First-principles data

titanium orthosilicate (TiSiO₄) [P2, No. 3], +3% strain along the [001] axis, no transverse cell relaxation | PBEsol | lowest optical phonon at the zone centre (negative if imaginary): 34.16 cm⁻¹
CaMgAsI [Pmm2, No. 25], +3% (001) biaxial strain | PBEsol | lowest optical phonon at the zone centre (negative if imaginary): 44.95 cm⁻¹